tetragonal HfSnO4 in I4_1/amd / PBE0 / calculated band gap: 4.76 eV
MgZnO2 in R-3m, +3% uniaxial strain along [0001] / PBE / lattice constant a: 3.023 Å / lattice constant c: 15.26 Å / density: 5.020 g/cm³ / mean distance to the nearest neighbour: 2.146 Å / shortest distance from Mg to its first shell of neighbours: 2.133 Å / longest distance from Mg to its first shell of neighbours: 2.133 Å
monoclinic Sn4SSeTe2 in P2/m / r2SCAN (remark: doubtful: it includes the strain energy of another functional's geometry) / formation energy: -0.31 eV per atom
trigonal Sc2YN3 in P-3m1 / PET-OMAD-S (machine-learned potential) / formation energy: -1.98 eV per atom
orthorhombic LiMn2O3F in Pnma / PBE+U / formation energy: -2.32 eV per atom
trigonal InScNAs in P3m1 / GW (G0W0@PBE) / calculated smallest direct gap: 0.684 eV
WCrS2Se2 in P3m1 / PBE+D3(BJ) / lowest optical phonon at the zone centre (negative if imaginary): 31.49 cm⁻¹
orthorhombic TiTaSi4 in Amm2, ε_biax = +0.75% in the (001) plane / PBE / density of states within about 0.2 eV of the Fermi level: 0.434 states/eV per atom